First-principles data

ZrZnCu (P-6m2), on the lattice of ZrAuCu by PBEsol (remark: doubtful) → resistivity from phonons at 300 K (along c) 22.92 μΩ cm, electron-phonon coupling constant λ 0.742